Calculated properties

Compound & Space group & System & Functional & Remark & Result \\
\hline
Y,F-codoped polar orthorhombic HfO$_2$ (Pca2₁) with Y on 6.25% of cation sites and F on 3.12% of anion sites & - & zero stress, one Hf$_{30}$Y$_2$O$_{62}$F$_2$ special quasirandom structure (SQS) & hybrid DFT (HSE06) & not checked against measurements & Hill bulk modulus 213 GPa; Hill shear modulus 113 GPa \\
the aqueous equilibrium [ZrF(OH)(H2O)6]²⁺ ⇌ [ZrF(OH)2(H2O)4]⁺ + H2O + H⁺ & - & - & LC-ωPBE-D3(BJ)/SMD//B3LYP-D4 with no outer waters and a literature proton hydration energy & the same calculation in ωB97M-V/SMD missed its lab check; the method's mean absolute error on like measurements is 4.1 log units & pKa at 25 °C -1.3 \\
cubic W (tungsten) & Im-3m, no. 229 & hydrogen interstitial (H$_\text{i}$) & RPBE + defect scattering theory & - & residual resistivity in the dilute limit 0.606 μΩ cm per at.% \\
H-adsorbed TiN(100) (θ = 8.4 H/nm², initially adsorbate-free surface) & - & reaction H(g) → H(surface), 0.71 nm² surface cell & rev-vdW-DF2//r2SCAN+rVV10 & not checked against measurements; a rebuilt layer, which a real surface needn't reach & mean reaction energy (from zero up to this coverage) -2.37 eV \\